Simulation summary

Task: estimate the DFT-PBEsol result for TiHfCN (#123) (-1.6% strain applied along the [001] axis).
Answer: average volume per atom 10.7 Å³ per atom